DFT results

Q: What does r2SCAN with HSE06 band edges give for a crystalline MoZrC2/a-Al2O3 stack (remark: a learned potential made the glass; doubtful)?
A: The p-type Schottky barrier is 4.414 eV.

Task: estimate the DFT (r2SCAN) result for YGa6/InGaAs2(001).
Answer: interfacial energy γ -0.57 J/m²